1. Ag2AuMg4 [R-3m]: r²SCAN (remark: metallic, and in good metals electrons carry most of the heat) electron thermal conductivity ke at 300 K (WF law) 110 W m-1 K-1, B/G ratio 1.91, longitudinal elastic wave velocity (vl) 4.09 km s⁻¹, transverse wave speed cT 2.27 km s⁻¹, mean sound speed 2.53 km s⁻¹, θD 279 K, minimum lattice thermal conductivity 0.66 W m-1 K-1
2. Ag3AlSr2 [Cm]: r²SCAN (remark: metallic, and in good metals electrons carry most of the heat) electronic contribution to the thermal conductivity (WF law, PBEsol, 300 K) 21 W m-1 K-1, B/G ratio 2.68, longitudinal elastic wave velocity (vl) 3.42 km s⁻¹, transverse wave speed cT 1.71 km s⁻¹, mean sound speed 1.92 km s⁻¹, θD 194 K, minimum lattice thermal conductivity 0.44 W m-1 K-1